Computed values

Within rev-vdW-DF2//r2SCAN+rVV10, the reaction AsH2* → AsH* + H* (decomposition of an adsorbed fragment; the group's H moves to a surface P atom that is three or more bonds from its site) at two bonded surface atoms (In-AsH2 and P-H) on otherwise clean InP(110) (1.47 nm² cell) (remark: r2SCAN+rVV10 missed its lab check on barriers) is found to have an activation barrier of 1.08 eV and a barrier for the reverse reaction of 0.58 eV. Within LAK on r2SCAN geometries, an O atom (bonded to 3 In; 3.91 Å from the defect) at interstitial H (charge -1; as a hydroxyl; nearest metals In at 2.6 Å, In at 2.7 Å, In at 2.8 Å, In at 3.5 Å and In at 3.6 Å) in amorphous In2O3 (remark: such values missed their lab check; a learned potential made the glass; the structure isn't a minimum in HSE06; it may ionize in a larger cell; metals trap two of the electrons, and in HSE06 such forms are almost never as stable as charge +1; includes a lasting rearrangement of the glass) is found to have a ¹⁷O NMR quadrupolar coupling parameter C_Q of 5.29 MHz. Within r2SCAN ΔSCF on r2SCAN+rVV10 geometries, an O atom (bonded to H and C, and to Si of the surface) of intact adsorbed tBuOH on bare NiSi(010), in the setting Pnma, whose b is the shortest axis (coverage 0.89 per nm²) (remark: not checked against measurements; the thin slab distorts; the surface is metastable, as it has a lower form) is found to have a core-level O 1s binding-energy shift (relative to O bonded to H and C in gaseous tBuOH, after adding the adsorbate-free surface's work function) of 0.12 eV, an initial-state part of the O 1s shift (relative to O bonded to H and C in gaseous tBuOH, after adding the adsorbate-free surface's work function) of 3.38 eV and a final-state (screening) part of the O 1s shift (relative to O bonded to H and C in gaseous tBuOH, after adding the adsorbate-free surface's work function) of -3.26 eV. Mg on Hf's site next to interstitial H in HfZrO4 (Pc) (polar orthorhombic phase, Hf and Zr in alternate (001) planes, charge 0, spin 1/2, about C1 symmetry, nucleus: O with 1 Hf at 2.00 Å, 1 Zr at 2.10 Å and 1 Mg at 2.13 Å, 2.65 Å from the atom with the most spin) was studied in r2SCAN on HSE06 geometries (remark: this charge is never the stable one), where its ¹⁷O quadrupolar coupling constant CQ equals -0.85 MHz and its integrated spin magnetization in the atom's Voronoi volume equals 0.070 electrons. Within DLPNO-CCSD(T)/CBS//B3LYP-D4 plus ωB97M-V/SMD solvation, the aqueous reaction [BF3(OSiH3)]⁻ + H2O → [BF3(OH)]⁻ + SiH3(OH) (1 M undissociated species in pure water, implicit solvent only) (remark: checked against only a few measurements) is found to have a ΔG at 25 °C of 3.3 kJ/mol. the aqueous oxidation of the Si-C bond of Si(OSiH3)(OH)2-CH3 (a cluster model of a low-k organosilicate) by HO2⁻ (3 additional explicit water molecules, 1 M etchant, stepwise oxidation) was studied in PBE0-D3(BJ)/SMD//B3LYP-D4 (remark: this method missed its lab check; the change with temperature is unreliable), where its lg(k/s⁻¹) per bond from Eyring theory at 80 °C and c(etchant) = 1 mol/L equals -4.7. Within RPBE//rev-vdW-DF2, the splitting of Ru(acac)* into Ru(CH3C(O)CHC(CH2)O)* and H* on the (10-11) surface of ruthenium (acac: acetylacetonate) (remark: close to its periodic image, so may depend on the cell's size) is found to have an Ea from the adsorbed reactant of 0.31 eV. Within DFT-LDA, RP-structured Ba5Hf4O13 (stress-free, space group Ccce) (remark: this method missed its lab check; its symmetry isn't settled) is found to have a calculated energy band gap of 3.55 eV. Within optB88-vdW//rev-vdW-DF2, the reaction Pt(CH3)2(cod)* → Pt(CH3)(cod)* + CH3* on Pt(111) (cod: 1,5-cyclooctadiene) (remark: the same calculation in rev-vdW-DF2 missed its lab check; it probably has a faster way to split) is found to have an Ea from the adsorbed reactant of 0.64 eV and a transition-state energy relative to the gas-phase reactant of -1.55 eV. Within r2SCAN ΔSCF on HSE06 geometries, an O atom (bonded to 1 Si at 1.63 Å and 1 Hf at 1.96 Å with an angle of 128°; 4.2 Å from the defect's centre; 2.0 Å into the amorphous SiO2 from the SiO2/HfO2 interface nearest the channel's upper face) at a Si dangling bond (backed by two Si and one Ge) with added Cl (charge 0; 0.5 Å into the amorphous SiO2 from the Si0.75Ge0.25/SiO2 interface at the channel's upper face) in a stack of HfO2/SiO2 on strained Si0.75Ge0.25(001) with the in-plane lattice constant of Si (remark: atoms' shifts narrowly missed their lab check; one small model of the interface; the alloy is an ordered stand-in; a final state kept from drawing electrons into an empty level) is found to have an O 1s XPS peak shift on the binding-energy scale, measured from the mean position inside the defect-free amorphous SiO2 covering the top of the channel of -0.79 eV. Ni3Al (Pm-3m, No. 221) (L1₂ structure) was studied in RPBE, where its lattice parameter a equals 3.598 Å. Experiment gives it a = 3.589 Å (L1_2, 298 K). Within PBEsol on rescaled r2SCAN geometries, vacancy-trapped carbon in Os (P6_3/mmc, No. 194) (C neighboring 5 Os, incl. vacancy formation, μ_C from CH4 with H2 as product) (remark: not checked against measurements) is found to have a solution energy without ZPE correction of 6.09 eV and a solution energy with zero-point vibrational energy (ZPVE) evaluated at the r2SCAN level of 5.54 eV.